## CsCl-type ZrCu, +1.5% biaxial strain in the (001) plane, other dimensions held
TPSS results
density of states within about 0.2 eV of the Fermi energy: 1.411 states/eV per atom
average electron speed at the Fermi level: 2.883 10⁵ m/s

## intermetallic TiZr [Pmmn]
DFT-PBE results
density of states within about 0.2 eV of the Fermi energy: 1.124 states/eV per atom